Within DFT-LDA, GaSi (space group I-4m2, tetragonal) is found to have a heat of formation of 0.22 eV per atom.

MoS$_{4}$W (space group P-6m2, hexagonal) was studied in DFT (PBE) (remark: doubtful: it includes the strain energy of another functional's geometry), where its heat of formation equals -0.84 eV per atom.

Within r²SCAN+rVV10, Pd4GeSi (space group P-6m2) is found to have a heat of formation of -0.44 eV per atom.

Within SevenNet-l3i5 (machine-learned potential), C$_{2}$TiV (space group Fd-3m, cubic) is found to have a heat of formation of -0.69 eV per atom.

Within DFT (PBEsol), Cu$_{2}$GeO$_{2}$ (space group C2/c, monoclinic) is found to have a heat of formation of -0.71 eV per atom.

Within DFT (PBE), MnSeTeZn (space group Pm, monoclinic) (remark: doubtful: it includes the strain energy of another functional's geometry) is found to have a heat of formation of -0.35 eV per atom.

Cd2Hg2ZnSe5 (space group Imm2) was studied in DFT (PBEsol), where its heat of formation equals -0.42 eV per atom.

Within MACE-MPA-0 (machine-learned potential), a sheet of Mg2SnSe6Te is found to have a heat of formation of -0.46 eV per atom.

Within DFT (PBE), GaO$_{5}$ScSn (space group P2/m, monoclinic) is found to have a heat of formation of -2.31 eV per atom.

Within DFT (r2SCAN), Ba$_{3}$O$_{9}$SrTa$_{2}$ (space group P6$_{3}$/mmc, hexagonal) is found to have a heat of formation of -3.29 eV per atom.

AlGa$_{2}$I$_{2}$Pd$_{3}$ (space group I-4m2, tetragonal) was studied in MACE-MPA-0 (machine-learned potential) (remark: doubtful: it includes the strain energy of another functional's geometry), where its heat of formation equals -0.45 eV per atom.

Within MACE-MPA-0 (machine-learned potential), Al$_{3}$In$_{3}$N$_{2}$P$_{4}$ (space group P3m1, trigonal) is found to have a heat of formation of -0.31 eV per atom.

Al$_{2}$NP (space group R3m, rhombohedral) was studied in BLYP, where its heat of formation equals -0.93 eV per atom.

Within PET-MAD-S 1.6+D3(BJ) (machine-learned potential), SbAuS3 (space group C2/c) is found to have a heat of formation of -0.14 eV per atom.

Within DFT-LDA, Cd$_{4}$HgTe$_{5}$ (space group P3m1, trigonal) (remark: doubtful: it includes the strain energy of another functional's geometry) is found to have a heat of formation of -0.30 eV per atom.

B$_{2}$CGeZn (space group Pmn2$_{1}$, orthorhombic) was studied in DFT (PBEsol), where its heat of formation equals 0.47 eV per atom.

Within DFT-LDA, Ge$_{3}$Si$_{7}$ (space group R3m, rhombohedral) (remark: doubtful: it includes the strain energy of another functional's geometry) is found to have a heat of formation of 0.02 eV per atom.

Within DFT (r2SCAN), Co$_{3}$PdSi$_{8}$ (space group C2/m, monoclinic) is found to have a heat of formation of -0.37 eV per atom.

SiTiW (space group Cmcm, orthorhombic) was studied in MACE-MPA-0 (machine-learned potential), where its heat of formation equals -0.17 eV per atom.

CGe$_{8}$Si$_{3}$ (space group Pm, monoclinic) was studied in DFT-LDA, where its heat of formation equals 0.20 eV per atom.

O$_{4}$TiV (space group I-4m2, tetragonal) was studied in revTPSS (remark: doubtful: it includes the strain energy of another functional's geometry), where its heat of formation equals -2.63 eV per atom.

CdO$_{4}$PdSr$_{2}$ (space group P4/mmm, tetragonal) was studied in SevenNet-0 (machine-learned potential), where its heat of formation equals -1.57 eV per atom.

Within DFT (PBEsol), N$_{2}$SnSr (space group P4/nmm, tetragonal) (remark: doubtful: it includes the strain energy of another functional's geometry) is found to have a heat of formation of -0.36 eV per atom.

Within PBE+D3, AgCu$_{2}$La$_{2}$ (space group P4/mbm, tetragonal) is found to have a heat of formation of -0.23 eV per atom.

C$_{7}$Nb$_{3}$Ta$_{4}$ (space group R3m, rhombohedral) was studied in DFT (PBEsol), where its heat of formation equals -0.66 eV per atom.

AgNNi$_{3}$ (space group Pm-3m, cubic) was studied in rVV10 (remark: doubtful: it includes the strain energy of another functional's geometry), where its heat of formation equals 0.07 eV per atom.

An isolated sheet of lead(II) oxide was studied in MACE-MPA-0 (machine-learned potential), where its heat of formation equals -1.24 eV per atom.

Within DFT (PBEsol), AlInSb$_{2}$ (space group Ima2, orthorhombic) is found to have a heat of formation of -0.08 eV per atom.

Within PBE+U, Cs$_{2}$O$_{6}$Rb$_{6}$V (space group P6$_{3}$cm, hexagonal) is found to have a heat of formation of -1.61 eV per atom.

Ge$_{4}$SiTi$_{3}$ (space group P-43m, cubic) was studied in DFT (PBE) (remark: doubtful: it includes the strain energy of another functional's geometry), where its heat of formation equals 0.44 eV per atom.

trimolybdenum phosphide (space group I-42m, tetragonal) was studied in DFT (PBEsol), where its heat of formation equals -0.42 eV per atom.

CsLaSe$_{6}$Ti$_{2}$ (space group P-6m2, hexagonal) was studied in DFT-LDA (remark: doubtful: it includes the strain energy of another functional's geometry), where its heat of formation equals -1.29 eV per atom.